Computed values

At the DFT (PBE) level, SnAl2Cd3O8 in #8 shows a formation energy of -1.80 eV/atom.

At the DFT (PBE) level, WAlBi in I4mm (remark: without LO-TO splitting) shows a highest zone-center phonon of 293 cm-1.

At the SevenNet-l3i5 (machine-learned potential) level, Ir6YLuC4 in #191 shows a highest zone-centre vibration of the computed cell of 557.4 cm⁻¹.

According to DFT (PBE), the (001) face of Co2C in #58 (7.1 Å film) (remark: doubtful: it includes the strain energy of another functional's geometry) has a surface energy of 2.79 J/m2.

At the DFT (PBEsol) level, the (010) face of TaLaBa2O6 in #12 (12.1 Å film) shows an ionization potential of 4.98 eV.

According to DFT (PBEsol), Ni4Pd2PtFe in #99 has a density of states within about 0.4 eV of the Fermi level of 1.205 states/eV per atom, a spin polarisation near the Fermi level of -41.89 % and a largest spin moment on one atom of 2.938 μB.

According to PBE+D3(BJ), an atomically thin sheet of ordered Sn0.5Ge0.5S2 in #88 (1 layer) has an electron affinity of 4.46 eV.

According to HSE06@PBE, the (10-11) surface of Li6TeO6 in R-3 (5.0 Å film) has an ionization potential of 6.07 eV.

According to hybrid DFT (HSE06), ordered Sc0.625Al0.375N in #187 has a computed widest gap near the Fermi level of 2.477 eV and a computed gap between filled and empty levels of 2.477 eV.

Experimentally, undoped Si3N4 (amorphous) has a band gap of 5.0 eV (stoichiometric). At the HSE06@PBE level, a germanium atom occupying a silicon lattice site in beta-Si3N4 in #176 (1 in 12) shows a computed widest gap near the Fermi level of 5.493 eV and a computed gap between filled and empty levels of 5.493 eV.

At the PBE+D3 level, CdSr2Ba3O6 in #47 shows an electron effective mass of 0.41 m_e.

At the DFT (PBEsol) level, NbHfPb2O6 in #123 (remark: doubtful) shows a density of states within about 0.4 eV of the Fermi level of 0.297 states/eV per atom.

According to MACE-MPA-0 (machine-learned potential), a neutral vacancy on the lead sublattice in galena (PbS) (32-atom cell, Pb-rich) has a formation energy of 1.87 eV.

At the DFT-LDA level, the (11-20) surface of SnSi2Ge3 in P3m1 (6.0 Å film, hydrogen-capped) shows an electron affinity of 3.41 eV.

According to DFT-LDA, the (110) face of NiCo2Si6 in #71 (9.2 Å film) has a mean distance to the nearest neighbour of 2.277 Å, a distance between the film's outermost nuclei of 7.574 Å and a shortest distance between two atoms of 2.253 Å.

According to PET-OMat-S (machine-learned potential), a neutral Zr vacancy (11-fold site) in B82-Zr2Al in P63/mmc (36-atom cell, Zr-rich) has a formation energy of 2.33 eV.